Compound	Method	Remark	Calculated band gap of the dielectric [eV]
Si₀.₇Sc₀.₃O₁.₈₅ on top of 4H-SiC	dielectric-dependent PBE0	a learned potential made the glass	8.255
amorphous B0.6Si0.4O1.7 on monolayer MoS2	dielectric-dependent PBE0	a learned potential made the glass; this method failed its lab check	10.489